{"formula": "flake-C10 adsorbed on Mo(321)", "case": "flake-C10: two fused rings of six bare carbon atoms", "xc": "RPBE//rev-vdW-DF2", "remark": "the same calculation in rev-vdW-DF2 missed its lab check", "formation energy ΔE_f with respect to gaseous CH4 and H2 [eV]": 16.38}
{"formula": "gaseous SbI2", "case": "name: antimony diiodide", "xc": "PBE0-D3(BJ)//ωB97X-D3(BJ)", "remark": "not checked against measurements; a ground state's spin is unsure; probably a little low, as the bonds to iodine come out too short", "vertical photodetachment energy of the anion [eV]": 3.37}